Simulation summary

Task: estimate the r2SCAN+SOC result for the (100) surface of NbWMo2 (space group Immm) (7.9 Å film).
Answer: N(E) within ~0.2 eV of E_F 0.898 states/eV per atom

Task: estimate the TM result for the (110) surface of LuFeNO (space group P4/mmm) (6.9 Å film).
Answer: N(E) within ~0.2 eV of E_F 0.532 states/eV per atom, spin polarisation of the electronic states near the Fermi level -79.08 % and max. atomic spin moment m_s 3.456 μB

Q: What does r2SCAN+D3(BJ) give for a free-standing 2D crystal of monoclinic TiSbSe₄ (space group C2/m) (1 layer)?
A: The N(E) within ~0.2 eV of E_F is 0.372 states/eV per atom.

Task: estimate the LDA result for γ-lithium iron(III) oxide(001) surface (6.1 Å film).
Answer: N(E) within ~0.2 eV of E_F 0.483 states/eV per atom, spin polarisation of the electronic states near the Fermi level -38.12 % and max. atomic spin moment m_s 3.459 μB

Q: What does HSE12 give for cubic GaPdBa(110) surface (space group P2₁3) (9.6 Å film)?
A: The N(E) within ~0.2 eV of E_F is 0.491 states/eV per atom.

Q: What does r2SCAN give for rhombohedral Ir₆Nb₇(10-11) surface (space group R-3m) (8.9 Å film)?
A: The N(E) within ~0.2 eV of E_F is 0.967 states/eV per atom.

Q: What does HSE06 give for the (100) surface of Mg4ZnIn5 (space group P-1) (10.1 Å film)?
A: The N(E) within ~0.2 eV of E_F is 0.321 states/eV per atom.

Task: estimate the PBEsol result for the (100) surface of IrO2 (space group P42/mnm) (9.0 Å film) (remark: doubtful: the cells may differ in a second way, such as a distortion that only some of them made, so their differences needn't come from the stated change).
Answer: N(E) within ~0.2 eV of E_F 0.711 states/eV per atom

Q: What does r2SCAN give for rhombohedral AlZn₃Y₄(10-10) surface (space group R-3m) (5.8 Å film)?
A: The N(E) within ~0.2 eV of E_F is 0.870 states/eV per atom.

Q: What does HSE06 give for tetragonal SnPd₄Mg₅(110) surface (space group P4/mmm) (4.4 Å film)?
A: The N(E) within ~0.2 eV of E_F is 0.311 states/eV per atom.

Task: estimate the v2-sregTM result for tetragonal Ru₂GeSn(110) surface (space group P4/mmm) (4.4 Å film).
Answer: N(E) within ~0.2 eV of E_F 1.068 states/eV per atom

Task: estimate the HSE06 result for orthorhombic Co₂La₂Mg (space group Immm).
Answer: N(E) within ~0.2 eV of E_F 0.372 states/eV per atom

Q: What does r2SCAN give for tetragonal Hf₂Si (dihafnium silicide) (space group I4/mcm)?
A: The N(E) within ~0.2 eV of E_F is 0.343 states/eV per atom.

Task: estimate the r2SCAN result for the (11-20) surface of NiAgCu2 (space group R3m) (5.3 Å film).
Answer: N(E) within ~0.2 eV of E_F 0.539 states/eV per atom and max. atomic spin moment m_s 0.724 μB

Task: estimate the HSE06 result for a thin (110)-oriented layer of ZnIr₄Fe (about 8 Å thick, with Mn for the outermost Fe).
Answer: N(E) within ~0.2 eV of E_F 0.552 states/eV per atom, spin polarisation of the electronic states near the Fermi level -1.84 % and max. atomic spin moment m_s 4.146 μB

Q: What does HSE06 give for monoclinic AlGa₃Pt₂Sc₂(010) surface (space group Cm) (10.5 Å film)?
A: The N(E) within ~0.2 eV of E_F is 0.349 states/eV per atom.

Task: estimate the r2SCAN result for tetragonal CoTi₄Ge₃(101) surface (space group I4/mcm) (6.6 Å film).
Answer: N(E) within ~0.2 eV of E_F 0.987 states/eV per atom

Q: What does PBEsol give for a thin (001)-oriented layer of ThC (thorium monocarbide) (about 8 Å thick)?
A: The N(E) within ~0.2 eV of E_F is 0.467 states/eV per atom.

Q: What does r2SCAN give for a thin (010)-oriented layer of Cu₂SnS₃ (dicopper tin trisulfide) (about 11 Å thick (on the ordered crystal's own axes), with Te for the outermost S)?
A: The N(E) within ~0.2 eV of E_F is 0.117 states/eV per atom.

Q: What does r2SCAN give for orthorhombic In₂Hf(010) surface (space group Cmmm) (6.7 Å film) (remark: doubtful)?
A: The N(E) within ~0.2 eV of E_F is 0.471 states/eV per atom.

Task: estimate the AM05 result for orthorhombic Sc₃As₂S(001) surface (space group Immm) (11.3 Å film).
Answer: N(E) within ~0.2 eV of E_F 0.473 states/eV per atom

Task: estimate the HSE06 result for hexagonal Sn₂AlPd₆(10-10) surface (space group P-62m) (12.1 Å film).
Answer: N(E) within ~0.2 eV of E_F 0.284 states/eV per atom

Q: What does PBEsol give for MgMo2Si2 (space group P4/mbm)?
A: The N(E) within ~0.2 eV of E_F is 0.233 states/eV per atom, the G_Hill is 114.5 GPa, the VRH-averaged elastic modulus E is 284.3 GPa, the C11 is 304.3 GPa, the C12 is 97.78 GPa and the C13 is 126.4 GPa.

Task: estimate the PBEsol result for the (10-10) surface of Ti3Mo3Ge2Si (space group P-62m) (12.0 Å film).
Answer: N(E) within ~0.2 eV of E_F 0.816 states/eV per atom